First-principles data

r²SCAN predicts that YSc$_2$InN$_4$ (No. 74) has a hole eff. mass (directional harmonic avg.) of 0.440 m_e.
r²SCAN gives Cs$_2$Mg$_2$Zn$_6$As$_3$P$_3$ (No. 5) a hole eff. mass (directional harmonic avg.) of 0.394 m_e and an excess enthalpy over a mechanical mixture of Pmm2 CsMgZn$_3$As$_3$ and Pmm2 CsMgZn$_3$P$_3$ of 2.526 meV per atom.
r2SCAN+rVV10 predicts that Pb$_2$Sb$_2$O$_4$ICl (No. 38) has a hole eff. mass (directional harmonic avg.) of 2.003 m_e.
PBEsol+D3 gives SeS3 (P1) (remark: doubtful) a hole eff. mass (directional harmonic avg.) of 0.287 m_e.
mBEEF gives Cs$_4$Sn$_3$PbBr$_{12}$ (No. 87) a hole eff. mass (directional harmonic avg.) of 0.139 m_e.
LDA gives K$_2$PtTeSe (No. 12) a hole eff. mass (directional harmonic avg.) of 1.417 m_e.
EV93 gives anti-Ruddlesden–Popper Ca$_4$As$_2$O a hole eff. mass (directional harmonic avg.) of 0.387 m_e.
r2SCAN+D3(BJ) predicts that a sheet of Mo2SSeTe2 (Cm) (4 layers) has a hole eff. mass (directional harmonic avg.) of 1.681 m_e.